Computed values

formula & symmetry & system & method & d_max from Pb to its first coordination shell [Å] & average transverse strain [%] \\
\hline
PZT 50/50 & Amm2, no. 38 & +2% uniaxial strain along [100] & DFT (PBEsol) & 3.001 & -0.743 \\